Calculated properties

tetragonal ScRbSi (P4/nmm) / r²SCAN / net magnetization: 0.00 μB/atom